Task: estimate the PBEsol + defect scattering theory result for off-center N on the Si site in orthorhombic HfSi2 (Cmcm) (the 4c Si site whose nearest neighbor is Si at 2.58 Å) (remark: not checked against measurements).
Answer: Δρ0,avg/c in the dilute limit 55.6 μΩ cm per at.%

Q: What does r²SCAN molecular dynamics give for the recoil ejection of SiF3 from the surface of hydrogen-terminated silicon (100)-(2×1) with singly capped dimer atoms, modified by adding 2.5 × 10¹⁴ cm⁻² of HF (kick along the outward normal to the group SiF3 as a whole, which has 1 Si-Si bond to the surface and whose Si lies 0.93 Å below the highest atom, 1.18 nm² cell at 0 K) (remark: not checked against measurements)?
A: The estimated final outward KE of escaped SiF3 following a recoil of 4.07 eV is 0.04 eV and the estimated final outward KE of escaped SiF3 following a recoil of 4.294 eV is 0.34 eV.

Task: estimate the r²SCAN+rVV10 result for an inhibitor layer of (dimethylamino)trimethylsilane (bound by SiMe3(NMe2) + H* → SiC3H9* + C2H7N) on amorphous WO3 with 4.1 OH per nm² (a model of tungsten's native oxide) (1.46 nm² cell) (remark: this method missed its lab check on layers' densities and losses; one patch of a glass that a learned potential made; sensitive to the site).
Answer: reaction energy per added molecule from 0 to 0.7 per nm² -1.21 eV, reaction energy per added molecule from 0.7 to 1.4 per nm² -1.11 eV, reaction energy per added molecule from 1.4 to 2 per nm² -1.03 eV, reaction energy per added molecule from 2 to 2.7 per nm² -0.50 eV and reaction energy per added molecule from 2.7 to 3.4 per nm² 0.77 eV

Task: estimate the PBE0-D3(BJ)//ωB97X-D3(BJ) result for I⁺ fragment ion production via e⁻ + MoO2ClI → MoO2Cl + I⁺ + 2e⁻ in the gas phase (remark: not checked against measurements; includes a large, rough spin-orbit shift).
Answer: 0 K thermochemical threshold energy 13.26 eV

Q: What does RPBE + defect scattering theory give for interstitial N in WSi2 (I4/mmm) (remark: not checked against measurements; only the initial slope, as a whole at.% may add far less)?
A: The Δρ0,avg/c in the dilute limit is 83.4 μΩ cm per at.%.

Q: What does HSE06 on r²SCAN geometries give for an O atom (bonded to 1 In and 3 Zn; 3.37 Å from the defect) at an O vacancy holding one H (charge +1; as H on metal; the missing O was bonded to 3 In; nearest metals In at 1.9 Å, In at 2.1 Å, In at 2.1 Å, Zn at 3.2 Å and Zn at 3.4 Å) in reduced-density amorphous InGaZnO4 (ρ = 4.75 g cm⁻³) (remark: such values missed their lab check; a learned potential made the glass)?
A: The ¹⁷O quadrupole coupling constant (C_Q) is 3.34 MHz.

Task: estimate the DFT-r2SCAN result for an Al_Hf-H_i pair in monoclinic HfO2 (P21/c) (charge -2, C1 symmetry, atom: the defect's Al, with 6 O as neighbours).
Answer: on-site force constant along the stiffest axis (all other atoms fixed) 20.5 eV/Å², on-site force constant along the intermediate principal axis (all other atoms fixed) 11.1 eV/Å² and on-site IFC (softest axis, other atoms fixed) 9.12 eV/Å²

Task: estimate the r²SCAN+rVV10 result for the reaction O-H* + AlHMe2 → O-AlMe2* + H2 (first ligand exchange) on (101) face of α-cristobalite (SiO2) bearing 4.9 single silanols (≡Si–OH) per square nanometre (1.63 nm² cell).
Answer: highest occupied level of the slab relative to the vacuum level before the reaction -8.31 eV, slab LUMO energy relative to vacuum before the reaction step -1.59 eV and out-of-plane dipole moment change per cell from the starting surface to the transition state (outward positive) 0.10 e Å

Q: What does transition-state theory on r²SCAN+rVV10 give for the reaction ZrCp(NMe2)3 → ZrC11H23N3* (in which the surface's N-Si bond parts; ZrCp(NMe2)3 = (cyclopentadienyl)tris(dimethylamido)zirconium) on amorphous Si3N4 surface with 4.3 NH2 nm⁻² and 4.3 NH nm⁻² (1.16 nm² cell, gas at 10 Pa) (remark: this method missed its lab check on sticking probabilities; its edge-sharing tetrahedra may be unusually reactive; one patch of a glass that a learned potential made; other bonds change too; the slab has a lower form; with estimated vibrations)?
A: The log₁₀ of the net reaction rate per surface site (s⁻¹) at 150 °C, side reactions ignored is -10.7, the log₁₀ of the net reaction rate per surface site (s⁻¹) at 250 °C, side reactions ignored is -9.5, the log₁₀ of the net reaction rate per surface site (s⁻¹) at 350 °C, side reactions ignored is -8.7 and the log₁₀ of the net reaction rate per surface site (s⁻¹) at 450 °C, side reactions ignored is -8.0.

Task: estimate the DFT-HSE06 result for the point defect N_Ge in diamond-cubic Ge (at the measured lattice, charge 0, spin 1/2, about C3v symmetry, nucleus: Ge with 1 N at 2.12 Å and 3 Ge at 2.49 to 2.50 Å, with the most spin, mean of 3 alike) (remark: probably depends on the cell's size; sensitive to the k-mesh; the isotropic part lacks core polarization).
Answer: isotropic hyperfine coupling A_iso of the ⁷³Ge nucleus -59.6 MHz and b(⁷³Ge) (hyperfine tensor with A∥ = a + 2b) -3.12 MHz

Task: estimate the PBEsol (partly with r²SCAN force constants) + T-matrix and Boltzmann transport result for the point defect Ga_C in beta-SiC (charge -1, no free-carrier scattering, 1e20 defects/cm³) (remark: the same calculation in r2SCAN missed its lab check on dopants that give free carriers; may not be converged in the phonon mesh).
Answer: lattice thermal conductivity κL at 300 K in the mass-only approximation for defect scattering 226 W/m·K

Q: What does RPBE give for a single Ru adatom on the Co(0001) surface whose outermost layer is one-quarter Mg (remark: the added element's arrangement is assumed)?
A: The d_min(adatom–Co) at the saddle point of the lowest-energy hopping path is 2.22 Å, the elevation above the unadsorbed surface's outermost atom at the activated state of the easiest hop is 1.08 Å, the Bader charge at the transition state for the most favourable hop is -0.74 e and the size of the adatom's Hirshfeld spin moment at the activated state of the easiest hop is 1.79 μB.

Q: What does r²SCAN+rVV10 give for the etch step (*Si)2(*SiH)GeH + HCl(g) → (*Si)(*SiH)GeHCl + *SiH (HCl breaking the Ge-Si back bond) on Si0.5Ge0.5(100)-2×1 capped with one H per dimer atom (at a site where one Ge atom starts bonded to H at 1.54, Si at 2.40, Si at 2.41, Si at 2.44 Å, 1.22 nm² cell) (remark: this method missed its lab check on barriers; a lower path may exist; one random arrangement of the alloy; other bonds change too)?
A: The intrinsic activation energy (relative to the adsorbed reactant) is 1.83 eV, the transition-state energy vs. reactants at infinite separation is 1.64 eV, the reverse activation energy from an intermediate is 0.49 eV and the effective activation energy Ea,eff (largest uphill climb from any state to a later one) is 1.83 eV.

Task: estimate the one-shot HSE06 on r²SCAN+rVV10 orbitals and geometries result for a slab model of the orthorhombic Pca21 HfO2 (001) surface (free-standing, 6 cation layers) (polar axis c, 1×2 cell, with 2 × (OH⁻ added on the positive face and H⁺ added on the negative face), doped with 1 Ca for Hf and 1 O vacancy per 52 Å² cell, dopants in the middle layers) (remark: not checked against measurements).
Answer: solution energy (taking up rock-salt CaO and giving off monoclinic HfO2) -0.286 eV per Ca

Q: What does harmonic transition-state theory on rev-vdW-DF2 give for the splitting of Al(C2H5)Cl* into AlCl* and C2H5* on the Al3Ta(110) surface with aluminum as the outermost layer (remark: this method missed its lab check on barriers; no saddle, and the path may rise further)?
A: The log10(k1/s⁻¹), forward step, T = 200 °C is 6.4, the log10(k1/s⁻¹), forward step, T = 300 °C is 7.5, the log10(k1/s⁻¹), forward step, T = 400 °C is 8.2 and the log10 of the reverse reaction rate per site in s⁻¹ at unit coverages and 300 °C is 12.8.

Task: estimate the ωB97M-V//ωB97X-D3(BJ) result for the gas-phase dissociation SiHCl2Br⁻ → SiCl2Br⁻ + H (remark: not checked against measurements).
Answer: reaction energy for dissociation at 0 K 1.41 eV